{"formula": "InGaZnO₄ (amorphous, quench rate = 270 K/ps)", "case": "O atom (neighbours Ga at 1.89 Å (which has 4 O), Ga at 1.97 Å (4 O), In at 2.16 Å (4 O); 2.27 Å from the defect) at an O vacancy (charge +2; the missing O was bonded to 2 In and 1 Ga; nearest metals Ga at 2.1 Å, In at 2.4 Å, In at 2.8 Å, Ga at 3.5 Å and In at 3.8 Å)", "xc": "LAK with a full core hole on r²SCAN geometries", "remark": "such values missed their lab check; a learned potential made the glass; includes a lasting rearrangement of the glass", "O K-edge XANES onset shift (same atom, with defect minus without) [eV]": -0.13, "O K-edge absorption centroid shift relative to the same atom without the defect [eV]": 0.13}